Calculated properties

r2SCAN meta-GGA predicts that Si at the Σ5 (001) twist grain boundary in bcc Mo (substituting for Mo, 1.01 solute atoms per nm²) has a shortest Si-Mo distance of 2.52 Å, a Bader charge of the Si solute of -0.60 e and an expansion normal to the boundary, relative to the clean one of -0.01 Å.